amorphous As2Se3, one H2O molecule, at one cell's bottleneck, centred 1.99 Å from the nearest atom of the undisturbed glass, closest contact H to Se 2.32 Å, at the transition state by r2SCAN+rVV10 (remark: a learned potential made the glass; one of the path's saddles is unconfirmed, so the barrier may be too low; a lower path may be missing) => harmonic wavenumber of the guest with the glass held still (highest mode) 3670 cm-1, harmonic wavenumber of the guest with the glass held still (2nd highest mode) 3570 cm-1, harmonic wavenumber of the guest with the glass held still (3rd highest mode) 1590 cm-1, harmonic wavenumber of the guest with the glass held still (4th highest mode) 430 cm-1, harmonic wavenumber of the guest with the glass held still (5th highest mode) 370 cm-1, harmonic wavenumber of the guest with the glass held still (6th highest mode) 300 cm-1
OH-terminated α-cristobalite SiO2(101) with 4.9 OH nm⁻² as single silanols, reaction O-TaCl2(OH)2* + H2O → O-TaCl(OH)3* + HCl (co-reactant's ligand exchange; following O-H* + TaCl5 → O-TaCl4* + HCl and then O-TaCl4* + H2O → O-TaCl3(OH)* + HCl and then O-TaCl3(OH)* + H2O → O-TaCl2(OH)2* + HCl; the grafted Ta is bonded to one O and one OH of the surface), A_cell = 1.63 nm² by transition-state theory on HSE06-D3(BJ)//r2SCAN+rVV10 with a ωB97M-V cluster correction (remark: r2SCAN+rVV10 missed its lab check on barriers; the products lie above the transition state; the saddle may be that of another motion) => log10 of the rate of crossing the barrier in s⁻¹ (from the gas at 1 Torr, per free site, 100 °C) 1.0, log10 of the rate of crossing the barrier in s⁻¹ (from the gas at 1 Torr, per free site, 200 °C) 1.2, log10 of the rate of crossing the barrier in s⁻¹ (from the gas at 1 Torr, per free site, 300 °C) 1.4, log10 of the rate of crossing the barrier in s⁻¹ (from the gas at 1 Torr, per free site, 400 °C) 1.5, log10 of the rate constant of crossing the barrier in s⁻¹ (from the adsorbed state, 100 °C) 2.1, log10 of the rate constant of crossing the barrier in s⁻¹ (from the adsorbed state, 200 °C) 4.4
*AlHI2 → *AlHI + *I on Ni2Al3(10-11) (Al-terminated) by r2SCAN+rVV10//rev-vdW-DF2 (remark: this method puts whole depositions too far uphill) => reaction energy (each species adsorbed separately) -0.23 eV
diffusion of the interstitial C along the Σ3 (112)[1-10] symmetric tilt grain boundary in L12 Al3Sc by RPBE (remark: not checked against measurements) => migration barrier (along [1-10]) 1.21 eV, migration barrier (along [11-1]) 1.85 eV, migration barrier in the easiest direction minus the bulk's -0.55 eV, migration barrier in the easiest direction minus the bulk's, plus the segregation energy -1.23 eV
bare monoclinic ZrO2(-111), ordered monolayer of the phosphonic acid C11H23O3P (R-PO(OH)2 → RPO3H* + H*, R = undec-10-enyl, H* on a surface anion) by rev-vdW-DF2 (remark: not checked against measurements; a small difference, which magnifies errors; at one density or more, a proton has passed between the heads, so the equation gives their average form; at one density or more, protons moved, so the layer isn't quite the equation's product) => reaction energy per added molecule (on going from 2.25 to 4.51 per nm², negative if favourable) -2.3 eV
pristine (110) face of NiAl, ordered monolayer of the alkyne C14H26 (R-C≡CH → RCC* + ½ H2, R = dodecyl) by BEEF-vdW on rev-vdW-DF2 geometries (remark: this kind of calculation missed its lab check) => packing density with the lowest energy per molecule (out of 3.46 and 4.33) 4.33 molecules/nm²
elementary step Ru(CH3CH(CH2)CH3)Cl(CO)3* + H* → RuCl(CO)3* + CH3CH(CH3)CH3* over RuAl(110) with mixed Al/Ru termination by harmonic transition-state theory on r2SCAN+rVV10//rev-vdW-DF2 (remark: the same calculation in rev-vdW-DF2 missed its lab check on barriers; a much lower path may exist; the slab's lower magnetic state isn't used) => log10 of the backward rate constant in s⁻¹ (300 °C, per site at unit coverages) -3.8
reaction Ru(CH3)Cp(CO)2* → Ru(cyclo[CCHCHCHCH])(CH3)(CO)2* + H* on Ru(0001) precovered with 1.9 (Cp) per nm², slab cell with a surface area of 1.59 nm² by rev-vdW-DF2 (remark: this method missed its lab check on clean surfaces' barriers; the clean surface's value is doubtful) => energy of the transition state less that on the clean surface, both relative to the gas 0.06 eV